Computed values

Crystal  Symmetry  System  Theory  Remark  Result
Ca1 La2 N1 Sn1  P2/m  C atom occupying a N lattice site (C_{N}), 1 in every 6 substituted  r²SCAN  -  DOS within ~0.4 eV of EF 0.410 states/eV per atom
RaTe (radium telluride)  Fm-3m  -  LAK  -  calculated smallest valence-to-conduction band gap at the same k-point 2.508 eV
Ba1 Pd2 Sb2  -  film with its surfaces parallel to the (100) planes, thickness ≈ 7 Å, Ni substituted for the outermost Pd  optB88-vdW  -  E_vac − EF 3.68 eV
As5 Ga1 In7 Sb3  R3m  neutral As self-interstitial (As_{i}), supercell size: 48 atoms  r²SCAN  doubtful  net magnetic moment of the simulation cell (spin only) 0.111 μ_B; largest atomic spin magnetic moment 0.035 μ_B